Calculated properties

SrF2(111), top Sr atom (originally bonded to 7 F) carrying 2 CH3COO (the surface has 2 F fewer), 1.29 nm² cell
functional: r2SCAN+rVV10
QTAIM charge of the Sr atom: 1.71 e
total ligand charge by Bader partitioning: -1.70 e
outward displacement of the Sr atom: 0.05 Å
smallest bond length linking the strontium atom to the surface: 2.43 Å
no. of Sr-surface bonds left: 5